DFT results

α-Al2O3, molybdenum atom occupying an aluminum lattice site, charge 0, spin 3/2, about C3 symmetry, nucleus: Al with 6 O at 1.84 to 1.98 Å, 3.53 Å from the atom with the most spin, mean of 3 alike / HSE06 hybrid DFT (remark: the isotropic part lacks core polarization) / ²⁷Al principal hyperfine constant A_ii (smallest in magnitude) 3.58 MHz / principal ²⁷Al hyperfine coupling of second-largest magnitude 3.67 MHz / principal ²⁷Al hyperfine coupling of largest magnitude 5.45 MHz
w-AlN, complex formed by a carbon atom occupying a nitrogen lattice site and a magnesium atom occupying an aluminum lattice site, charge -1, spin 1/2, about C3v symmetry, nucleus: Al with 3 N at 1.89 to 1.92 Å and 1 C at 1.91 Å, 1.91 Å from the atom with the most spin, mean of 3 alike / HSE06 hybrid DFT (remark: the isotropic part lacks core polarization) / ²⁷Al principal hyperfine constant A_ii (smallest in magnitude) -25.4 MHz / principal ²⁷Al hyperfine coupling of second-largest magnitude -30.6 MHz / principal ²⁷Al hyperfine coupling of largest magnitude -31.5 MHz
bixbyite In2O3, complex formed by an aluminum atom occupying an indium lattice site and a magnesium atom occupying an indium lattice site, charge 0, spin 1/2, on the In site with 6 O at a mean 2.18 Å and the In site with 6 O at a mean 2.19 Å, about C1 symmetry, nucleus: Al with 6 O at 1.92 to 2.02 Å, part of the defect, 1.97 Å from the atom with the most spin / HSE06 hybrid DFT (remark: a lower, rearranged state exists; the isotropic part lacks core polarization) / ²⁷Al principal hyperfine constant A_ii (smallest in magnitude) -20.0 MHz / principal ²⁷Al hyperfine coupling of second-largest magnitude -22.5 MHz / principal ²⁷Al hyperfine coupling of largest magnitude -22.6 MHz
C-type Y2O3, complex formed by an aluminum atom occupying an yttrium lattice site and a vacant oxygen site, charge -1, spin 1/2, on the Y site with 6 O at a mean 2.28 Å, about C1 symmetry, nucleus: Al with 2 O at 1.80 to 1.81 Å, part of the defect, 3.31 Å from the atom with the most spin / HSE06 hybrid DFT (remark: the isotropic part lacks core polarization) / ²⁷Al principal hyperfine constant A_ii (smallest in magnitude) -83.6 MHz / principal ²⁷Al hyperfine coupling of second-largest magnitude -124 MHz / principal ²⁷Al hyperfine coupling of largest magnitude -143 MHz
Si2N2O (No. 36), complex formed by an aluminum atom occupying a silicon lattice site and an aluminum atom occupying a silicon lattice site, charge +1, spin 3/2, about C1 symmetry, nucleus: Al with 1 O at 1.67 Å and 3 N at 1.79 to 1.89 Å, part of the defect, 1.88 Å from the atom with the most spin / HSE06 hybrid DFT (remark: the isotropic part lacks core polarization) / ²⁷Al principal hyperfine constant A_ii (smallest in magnitude) -15.0 MHz / principal ²⁷Al hyperfine coupling of second-largest magnitude -15.8 MHz / principal ²⁷Al hyperfine coupling of largest magnitude -16.5 MHz
4H-SiC (P63mc), Al on Si's site next to Al on Si's site, 4H polytype, charge 0, spin 1, on the quasi-cubic site of Si and the quasi-cubic site of Si, about Cs symmetry, nucleus: Al with 4 C at 1.96 to 2.00 Å, part of the defect, 1.99 Å from the atom with the most spin, mean of 2 alike / HSE06 hybrid DFT (remark: the ground state is unsure; probably depends on the cell's size; the isotropic part lacks core polarization) / ²⁷Al principal hyperfine constant A_ii (smallest in magnitude) -15.3 MHz / principal ²⁷Al hyperfine coupling of second-largest magnitude -24.0 MHz / principal ²⁷Al hyperfine coupling of largest magnitude -27.2 MHz